Task: estimate the optB86b-vdW result for CsMo2O6 in Fd-3m (remark: doubtful: it includes the strain energy of another functional's geometry).
Answer: E_form -2.23 eV/atom

Task: estimate the CHGNet 0.3.0 (machine-learned potential) result for Mg5 O6 Zn1 in C2/m (ε_[100] = -1.2%, uniaxial).
Answer: ΔE vs. the undeformed cell 0.722 meV atom⁻¹ and stress along the uniaxial loading direction (positive for tension) -2.026 GPa

Q: What does r²SCAN give for La2CoIn5Ga5 in I-4m2 (+0.5% biaxial strain in the (100) plane)?
A: The density of electronic states g(E) within roughly 0.4 eV on either side of the Fermi level is 0.302 states/eV per atom, the ΔE vs. the undeformed cell is 0.268 meV atom⁻¹ and the ⟨σ∥⟩ (tension positive) is 0.383 GPa.

Task: estimate the PBEsol result for Al1 O3 Y1 in R32 (remark: doubtful).
Answer: orientationally averaged effective hole mass (harmonic average) 1.669 m₀

Task: estimate the PET-MAD-S 1.6 (machine-learned potential) result for Hf1 N4 Ti1 Zr2 in Imm2 (+1.5% isotropic strain within the (001) plane).
Answer: ΔE vs. the undeformed cell 8.827 meV atom⁻¹ and ⟨σ∥⟩ (tension positive) 8.152 GPa

Task: estimate the rev-vdW-DF2 result for Cl2 Fe1 in Fm3̄m (remark: not the ground state; doubtful: the average over energy may be far from the value at the Fermi level itself, and can even change the other way).
Answer: density of electronic states g(E) within roughly 0.2 eV on either side of the Fermi level 1.765 states/eV per atom

Q: What does PET-OMat-S (machine-learned potential) give for Co3 Ge1 Pt1 Si3 in R3?
A: The lowest ω_opt(Γ) (< 0 if imaginary) is 90.71 cm^-1.

Q: What does MACE-MPA-0 (machine-learned potential) give for Cd2 Hf1 O6 Sn1 in P4/m?
A: The bulk modulus K is 170 GPa.